[r2SCAN] In₃Al₅N₇P [P3m1], neutral point defect V_Al (site 5 of 5), 48 atoms per supercell: average displacement of first-nearest-neighbor atoms away from the defect site = -0.151 angstrom, maximum displacement of a host atom from its unrelaxed position = 2.069 angstrom